Computed values

| compound | symmetry | system | theory | remark | result |
|---|---|---|---|---|---|
| wurtzite AlN | P63mc | Be on Al's site next to interstitial H, net spin 1 μB at charge -1 and 0 μB at charge -2 | DD-r2SCAN | one charge is never the lowest (negative U); the pair isn't bound at some charges; from an extrapolated curve; such barriers missed their lab check, and real ones can be far lower | classical activation energy for hole capture at charge -2, from the CC diagram 1.86 eV |
| zinc-blende GaAs | F-43m | Be on Ga's site next to a vacancy of Ga, net spin 3 μB at charge -1 and 2 μB at charge -2, in a metastable form at charge -1 | DD-r2SCAN | the spin is unsure; the pair isn't bound at some charges; from an extrapolated curve; such barriers missed their lab check, and real ones can be far lower | classical activation energy for electron capture at charge -1, from the CC diagram 0.54 eV; Marcus barrier for conduction-band electron capture by the -1 charge state 0.87 eV; classical activation energy for hole capture at charge -2, from the CC diagram 0.12 eV; non-radiative hole-capture barrier by Marcus theory, starting from charge state -2 0.06 eV |
| CaF2 | Fm-3m | vacancy of Ca, net spin 1 μB at charge +1 and 0 μB at charge 0 | HISS | one vibration describes it poorly; from an extrapolated curve; such barriers missed their lab check, and real ones can be far lower | classical activation energy for hole capture at charge 0, from the CC diagram 0.07 eV; non-radiative hole-capture barrier by Marcus theory, starting from charge state 0 0.16 eV |
| β-silicon nitride | - | Si-site C (C_Si), μ_tot(q = -3) = 1 μB, μ_tot(q = -4) = 0 μB | HISS | one charge is never the lowest (negative U); it has rearranged away from the named sites; the same atoms are lower as another defect; an unsure charge correction; the carrier changes its orbital on the way; such barriers missed their lab check, and real ones can be far lower | classical activation energy for electron capture at charge -3, from the CC diagram 0.64 eV; Marcus barrier for conduction-band electron capture by the -3 charge state 0.25 eV; non-radiative hole-capture barrier by Marcus theory, starting from charge state -4 1.69 eV |
| wurtzite GaN | P63mc | As on N's site next to As on N's site, net spin 0 μB at charge +2 and 1 μB at charge +1 | r2SCAN meta-GGA | such barriers missed their lab check, and real ones can be far lower | classical activation energy for electron capture at charge +2, from the CC diagram 0.28 eV; Marcus barrier for conduction-band electron capture by the +2 charge state 0.37 eV; classical activation energy for hole capture at charge +1, from the CC diagram 0.01 eV; non-radiative hole-capture barrier by Marcus theory, starting from charge state +1 0.02 eV |
| monoclinic ZrO2 | P21/c | C on O's site, on the O site with 4 Zr neighbours at a mean 2.21 Å, net spin 1 μB at charge +1 and 0 μB at charge 0, in a metastable form at charge +1 | HISS | one charge is never the lowest (negative U); the host also self-traps holes; such barriers missed their lab check, and real ones can be far lower | classical activation energy for hole capture at charge 0, from the CC diagram 1.13 eV; non-radiative hole-capture barrier by Marcus theory, starting from charge state 0 1.08 eV |
| cubic magnesium oxide | Fm-3m | Mg-site Ni (Ni_Mg), μ_tot(q = +2) = 0 μB, μ_tot(q = +1) = 1 μB | r2SCAN meta-GGA | such barriers missed their lab check, and real ones can be far lower | classical activation energy for hole capture at charge +1, from the CC diagram 0.15 eV; non-radiative hole-capture barrier by Marcus theory, starting from charge state +1 0.15 eV |
| monoclinic gallium oxide | - | O-site S (S_O), oxygen site having 3 gallium neighbours, mean distance 1.91 Å, excess of spin-up over spin-down worth 0 μB at charge +2 and 1 μB at charge +1 | HSE06 hybrid DFT | a lower electronic state was found; one charge is never the lowest (negative U); one vibration describes it poorly; the host also self-traps holes; such barriers missed their lab check, and real ones can be far lower | classical activation energy for hole capture at charge +1, from the CC diagram 0.10 eV |
| monoclinic IGZO | P2/m | missing In atom paired with Zn-site Mg (V_In–Mg_Zn), ordered-cation cell, In site, coordination number 6 (O), d_avg = 2.19 Å, M = 1 μB (q = -2), M = 0 μB (q = -3) | HSE06 hybrid DFT | the same atoms are lower as another defect; the pair isn't bound at some charges; the carrier changes its orbital on the way; from an extrapolated curve; such barriers missed their lab check, and real ones can be far lower | classical activation energy for hole capture at charge -3, from the CC diagram 0.06 eV |
| 4H-silicon carbide | - | interstitial C paired with C-site S (Cᵢ–S_C), h configuration on the C sublattice, M(q = +1) = 1 μ_B, M(q = 0) = 0 μ_B, with the q = 0 state metastable | DD-r2SCAN | from an extrapolated curve; such barriers missed their lab check, and real ones can be far lower | classical activation energy for hole capture at charge 0, from the CC diagram 1.25 eV |
| hexagonal La2O3 | P-3m1 | C on O's site, net spin 0 μB at charge +4 and 1 μB at charge +3, in a metastable form at charge +3 | HSE06 hybrid DFT | it has rearranged away from the named sites; one charge is never the lowest (negative U); an unsure charge correction; from an extrapolated curve; such barriers missed their lab check, and real ones can be far lower | classical activation energy for electron capture at charge +4, from the CC diagram 0.10 eV |
| anatase TiO2 | I41/amd | Co on Ti's site, net spin 3 μB at charge 0 and 4 μB at charge -1, in a metastable form at charge 0 | HISS | the same atoms are lower as another defect; the carrier changes its orbital on the way; such barriers missed their lab check, and real ones can be far lower | classical activation energy for electron capture at charge 0, from the CC diagram 1.00 eV; Marcus barrier for conduction-band electron capture by the 0 charge state 1.30 eV |
| rhombohedral LaAlO3 | R-3c | N on O's site, net spin 1 μB at charge +4 and 0 μB at charge +3 | r2SCAN meta-GGA | it has rearranged away from the named sites; one charge would lose its carrier to a band; such barriers missed their lab check, and real ones can be far lower | classical activation energy for electron capture at charge +4, from the CC diagram 2.05 eV |
| c-silicon | - | interstitial Li paired with an Au substitutional (Liᵢ–Au_Si), μ_tot(q = -1) = 1 μB, μ_tot(q = -2) = 0 μB | HSE06 hybrid DFT | the carrier changes its orbital on the way; such barriers missed their lab check, and real ones can be far lower | classical activation energy for electron capture at charge -1, from the CC diagram 0.02 eV; Marcus barrier for conduction-band electron capture by the -1 charge state 0.02 eV |
| alpha-quartz germanium dioxide | - | interstitial H (Hᵢ), μ_tot(q = +1) = 0 μB, μ_tot(q = 0) = 1 μB | HISS | one charge is never the lowest (negative U); the carrier changes its orbital on the way; such barriers missed their lab check, and real ones can be far lower | classical activation energy for hole capture at charge 0, from the CC diagram 2.22 eV |
| tetragonal rutile tin dioxide | - | Sn-site Co (Co_Sn), total spin moment of 3 μB in the 0 charge state and 4 μB in the -1 charge state, with a metastable structure in the 0 charge state | DD-r2SCAN | from an extrapolated curve; such barriers missed their lab check, and real ones can be far lower | classical activation energy for hole capture at charge -1, from the CC diagram 0.04 eV |